Simulation summary

* (101) surface of α-cristobalite SiO2 with 4.9 Q³ silanols per nm², reaction O-AlMe(OiPr)* + NH2 → O-Al(OiPr)(CH2)* + NH3 (hydrogen abstraction by a radical; following O-H* + AlMe2(OiPr) → O-AlMe(OiPr)* + CH4; the grafted Al is bonded to one O and one OH of the surface), 1.63 nm² surface cell: rev-vdW-DF2//r2SCAN+rVV10 (remark: not checked against measurements; no other adsorption site was searched) adsorption energy before reaction (negative if bound) -0.08 eV
* bare β-Si3N4(0001) slab, etch step *Si + *NH2 + HCl(g) → *Si-Cl + NH3(g) (HCl turning NH2 into NH3; once the site has reacted with 2 HCl), 1.50 nm² supercell: RPBE//r2SCAN+rVV10 (remark: not checked against measurements; the surface is metastable, as it has a lower form) adsorption energy before reaction (negative if bound) -0.13 eV, reaction energy (from the separated reactants to the separated products) -0.42 eV, reaction energy (from the separated reactants to the adsorbed products, before desorption) -1.52 eV, desorption energy of the gaseous product 1.10 eV
* H-covered Si(001)-2×1, reaction SiH4(g) + H* → SiH3* + H2(g) (exchange with a surface group; the two bonds swap partners) at a surface Ge atom next to Si, 2.36 nm² cell: ωB97M-V//r2SCAN+rVV10 (remark: not checked against measurements) adsorption energy before reaction (negative if bound) -0.27 eV, reaction energy (from the separated reactants to the separated products) -0.24 eV, reaction energy (from the separated reactants to the adsorbed products, before desorption) -0.29 eV, desorption energy of the gaseous product 0.05 eV
* H-terminated Si(001)-2×1 (except at the reaction site), reaction B(CH3)3(g) → B(CH3)2* + CH3* (dissociative adsorption) at the two atoms of one dimer (bare Si and bare Si), 2.36 nm² surface cell: r2SCAN+rVV10 (remark: not checked against measurements) adsorption energy before reaction (negative if bound) -0.40 eV, reaction energy (from the separated reactants to the product) -2.24 eV
* otherwise H-covered Ge(110), reaction SiH3Cl(g) → SiH3* + Cl* (dissociative adsorption) at two bonded surface atoms (bare Ge and bare Ge), 1.36 nm² cell: rev-vdW-DF2//r2SCAN+rVV10 (remark: not checked against measurements) adsorption energy before reaction (negative if bound) -0.32 eV, reaction energy (from the separated reactants to the product) -1.24 eV
* H-covered AlN(000-1), reaction Ga(C2H5)3(g) + H* → Ga(C2H5)2* + C2H6(g) (exchange with a surface group; the molecule's C atom bonds to the surface group's H atom, and the rest of the molecule stays on the surface) at a surface N atom, H on three top atoms in four, 1.00 nm² cell: rev-vdW-DF2//r2SCAN+rVV10 (remark: not checked against measurements) adsorption energy before reaction (negative if bound) -1.57 eV, reaction energy (from the separated reactants to the separated products) -1.05 eV, reaction energy (from the separated reactants to the adsorbed products, before desorption) -1.33 eV, desorption energy of the gaseous product 0.28 eV
* clean InP(001)-(2×4) in the mixed-dimer model, reaction SiH4(g) → SiH3* + H* (dissociative adsorption; SiH3 goes to the P atom and H to the In atom) at the two atoms of one dimer (bare In and bare P), surface cell area 2.77 nm²: r2SCAN+rVV10 (remark: not checked against measurements) adsorption energy before reaction (negative if bound) -0.22 eV, reaction energy (from the separated reactants to the product) -0.72 eV
* 4H-SiC(11-20) with H on all other sites, reaction NH3(g) → NH2* + H* (dissociative adsorption; NH2 goes to the Si atom and H to the C atom) at two bonded surface atoms (bare Si and bare C), surface cell area 1.07 nm²: rev-vdW-DF2//r2SCAN+rVV10 (remark: not checked against measurements) adsorption energy before reaction (negative if bound) -1.37 eV, reaction energy (from the separated reactants to the product) -3.23 eV
* β-Ga2O3 (010), clean surface, ligand transfer O* + Hacac → O-H* + acac*, which hands acac to a top Ga atom (originally bonded to 3 O), surface unit cell of 1.37 nm²: r2SCAN+rVV10 (remark: not checked against measurements; the surface is metastable, as it has a lower form) adsorption energy before reaction (negative if bound) -2.02 eV, reaction energy (from the separated reactants to the product) -3.34 eV
* H-covered In0.5Ga0.5P(001)-2×2, reaction In(CH3)3(g) + H* → In(CH3)2* + CH4(g) (exchange with a surface group; the molecule's C atom bonds to the surface group's H atom, and the rest of the molecule stays on the surface) at a surface P atom, one H on each dimer, 1.28 nm² cell: RPBE//r2SCAN+rVV10 (remark: not checked against measurements; one random arrangement of the alloy) adsorption energy before reaction (negative if bound) 0.06 eV, reaction energy (from the separated reactants to the separated products) -0.84 eV, reaction energy (from the separated reactants to the adsorbed products, before desorption) -0.67 eV, desorption energy of the gaseous product -0.17 eV
* fluorinated monoclinic ZrO2(-111), with 18.0 F per nm², ligand transfer F* + TiCl4 → Cl* + TiFCl3, which hands Cl to a top Zr atom (originally bonded to 5 F and 3 O), 1.33 nm² cell: HSE06-D3(BJ)//r2SCAN+rVV10 (remark: not checked against measurements; the starting site has a lower form; the surface is metastable, as it has a lower form) adsorption energy before reaction (negative if bound) -1.13 eV, reaction energy (from the separated reactants to the adsorbed products, before desorption) -0.65 eV, reaction energy (from the separated reactants to the separated products, in the surface's lowest form found) 0.13 eV
* OH-covered bixbyite Y2O3(111), bridging OH site density 3.1 per nm², reaction OH* + EtSH → SEt* + H2O (surface group's replacement), surface cell area 1.94 nm²: RPBE//r2SCAN+rVV10 (remark: not checked against measurements) adsorption energy before reaction (negative if bound) -0.08 eV
* (110)-oriented IrO2 with a clean surface, etch step CH3Cl(g) → CH3 (on 1 Ir) + Cl (on 1 Ir) (CH3Cl breaking its C-Cl bond), surface unit cell of 1.20 nm²: rev-vdW-DF2//r2SCAN+rVV10 (remark: not checked against measurements) adsorption energy before reaction (negative if bound) -1.40 eV
* fluorinated anatase TiO2(001), with 4.7 terminal F per nm², etch step HBr(g) → Br (on 1 Ti) + H (on 1 O) (HBr splitting its H-Br bond, starting over Ti and O), 1.28 nm² cell: RPBE//r2SCAN+rVV10 (remark: not checked against measurements) adsorption energy before reaction (negative if bound) 0.09 eV, reaction energy (from the separated reactants to the product) 0.04 eV
* non-crystalline AlOF, ligand transfer F* + HCl → Cl* + HF, which hands Cl to a top Al atom (originally bonded to 4 F and 2 O), surface unit cell of 1.39 nm²: ωB97M-V//r2SCAN+rVV10 (remark: not checked against measurements; one site of one small amorphous model; the starting site has a lower form) adsorption energy before reaction (negative if bound) -0.59 eV, reaction energy (from the separated reactants to the separated products) 0.28 eV, reaction energy (from the separated reactants to the adsorbed products, before desorption) -0.21 eV, desorption energy of the gaseous product 0.49 eV
* otherwise clean GaAs(111)A-2×2, reaction AsH3(g) + CH3* → AsH2* + CH4(g) (exchange with a surface group; the molecule's H atom bonds to the surface group's C atom, and the rest of the molecule stays on the surface) at a surface Ga atom, neighbouring As capped by H, 1.66 nm² simulation cell: r2SCAN+rVV10 (remark: not checked against measurements) adsorption energy before reaction (negative if bound) -0.51 eV, reaction energy (from the separated reactants to the separated products) -0.94 eV, reaction energy (from the separated reactants to the adsorbed products, before desorption) -1.11 eV, desorption energy of the gaseous product 0.17 eV